Computed values

DFT-r2SCAN gives CuAgGa2Br8 (C2) (at 1.5 GPa) a frequency of the lowest Γ-point optical mode (negative values denote imaginary frequencies) of 30.04 1/cm, a relative permittivity ε_r (electronic contribution, averaged over directions) of 3.757 and an orientationally averaged refractive index in the long-wavelength limit of 1.938.

DFT-r2SCAN predicts that GaBAs₂ (#115) (at 3 GPa) has a frequency of the lowest Γ-point optical mode (negative values denote imaginary frequencies) of 120.4 1/cm, a lattice thermal conductivity at 300 K, averaged over x, y and z of 64.86 W/(m K), a phonon thermal conductivity κ_ph in the plane normal to c at 300 K of 69.59 W/(m K) and an average lattice thermal conductivity of the isotopically pure crystal at 300 K of 68.70 W/(m K).

HISS gives Ti₂Zr₂GeSi (#99) (+2% biaxial strain in the (001) plane) a frequency of the lowest Γ-point optical mode (negative values denote imaginary frequencies) of 128.6 1/cm.

DFT-r2SCAN gives MgCdSSe (#160) (-1.5% biaxial strain in the (0001) plane) a frequency of the lowest Γ-point optical mode (negative values denote imaginary frequencies) of 29.28 1/cm, a relative permittivity ε_r (electronic contribution, averaged over directions) of 4.918 and an orientationally averaged refractive index in the long-wavelength limit of 2.218.

DFT-r2SCAN predicts that inverse spinel iron(II,III) oxide (+3% uniaxial strain along [001]) has a frequency of the lowest Γ-point optical mode (negative values denote imaginary frequencies) of 129.9 1/cm.

optPBE-vdW gives SnLa₂MgO₆ (#148) (+0.8% uniaxial strain along [0001]) a frequency of the lowest Γ-point optical mode (negative values denote imaginary frequencies) of -40.76 1/cm.

PET-OMAD-S (machine-learned potential) predicts that AlIn₄As₂P₃ (#44) has a frequency of the lowest Γ-point optical mode (negative values denote imaginary frequencies) of 45.88 1/cm, a lattice thermal conductivity at 300 K, averaged over x, y and z of 15.15 W/(m K) and an average lattice thermal conductivity of the isotopically pure crystal at 300 K of 15.17 W/(m K).

DFT-PBEsol predicts that GaAuPdHf (#216) has a frequency of the lowest Γ-point optical mode (negative values denote imaginary frequencies) of 83.64 1/cm.